DFT results

formula; system; functional; remark; specific resistance added to the clean boundary's [fΩ m²]; specific resistance [fΩ m²]; mean electron reflection probability [%]; Landauer conductance per area [×10¹⁵ S/m²]
carbon as an impurity at the Σ = 11 (332) symmetrical tilt boundary about [1-10] in b.c.c. tungsten; interstitial dopant, areal concentration 1.06×10¹⁸ m⁻²; LAK + Landauer transport; "the same calculation in r2SCAN missed its lab check on pure metals' clean boundaries; the functionals differ widely on the added resistance; may not be converged"; -0.13; 2.10; 60.6; 0.2890